Simulation summary

According to r2SCAN+rVV10, the reaction HfCp(OMe)3 → C8H13HfO3* + H* (by C-H scission; HfCp(OMe)3 = (cyclopentadienyl)trimethoxohafnium) at a full inhibitor layer of acetylacetone (enol) (bound by Hacac → C5H7O2* + ½ H2; 2.7 per nm²) on W (110), bare (supercell area of 1.48 nm²) (remark: not checked against measurements) has a ΔE‡ relative to the separated reactants of 0.75 eV, an energy barrier with respect to the adsorbed state of 1.42 eV, a TS energy on the inhibited surface relative to that on the uninhibited surface, each at its best site of 4.05 eV and a ΔE_rxn (separated reactants → adsorbed products) of 0.03 eV.
According to r2SCAN+rVV10, the reaction Hf(NEtMe)4 → C12H31HfN4* + H* (by C-H scission; Hf(NEtMe)4 = tetrakis(ethylmethylamido)hafnium) at a full inhibitor layer of (dimethylamino)trimethylsilane (bound by SiMe3(NMe2) → SiC5H14N* + ½ H2; 1.9 per nm²) on Ru (0001), bare (supercell area of 1.57 nm²) (remark: not checked against measurements; an unconfirmed saddle; the inhibitors move aside, over an unknown barrier) has a ΔE‡ relative to the separated reactants of -0.01 eV, an energy barrier with respect to the adsorbed state of 0.70 eV and a TS energy on the inhibited surface relative to that on the uninhibited surface, each at its best site of 3.45 eV.
According to r2SCAN+rVV10, the reaction Mo(CO)6 → Mo(CO)5* + CO at a full inhibitor layer of butyl(dimethylamino)dimethylsilane (bound by SiMe2(nBu)(NMe2) + H* → SiC6H15* + C2H7N; 2.7 per nm²), less one molecule per cell, on amorphous Al2O3 surface bearing 7.2 OH groups per nm² (supercell area of 1.11 nm²) (remark: not checked against measurements; one patch of a glass that a learned potential made; the reference layer relaxed to a lower form; the slab has a lower form) has a ΔE‡ relative to the separated reactants of 1.05 eV, an energy barrier with respect to the adsorbed state of 1.52 eV, a ΔE_rxn (separated reactants → adsorbed products) of 0.22 eV and a reaction energy from the separated reactants to the separated products of 0.38 eV.
According to HSE06-D3(BJ)//r2SCAN+rVV10, the reaction O-H* + Hf(MeCp)2Me(OMe) → O-Hf(MeCp)2Me* + MeOH (Hf(MeCp)2Me(OMe) = methoxo(methyl)bis(methylcyclopentadienyl)hafnium) at a full inhibitor layer of acetic acid (bound by AcOH + OH* → C2H3O2* + H2O; 3.4 per nm²) on amorphous SiO2 with 4.1 OH per nm² (1.45 nm² cell) (remark: not checked against measurements; a spectator ligand has slipped on or left its metal; from a constrained structure, not a true saddle; one patch of a glass that a learned potential made; the slab has a lower form) has a ΔE‡ relative to the separated reactants of 1.22 eV, an energy barrier with respect to the adsorbed state of 2.14 eV and a TS energy on the inhibited surface relative to that on the uninhibited surface, each at its best site of 2.17 eV.
According to ωB97M-V//r2SCAN+rVV10 with a CCSD(T) cluster correction, the reaction N-H* + BCl3 → N-BCl2* + HCl on a-Si3N4 with 4.3 NH2/nm² and 4.3 NH/nm² (supercell area of 1.16 nm²) (remark: r2SCAN+rVV10 missed its lab check on barriers; its edge-sharing tetrahedra may be unusually reactive; one patch of a glass that a learned potential made; the slab has a lower form) has a ΔE‡ relative to the separated reactants of -1.22 eV.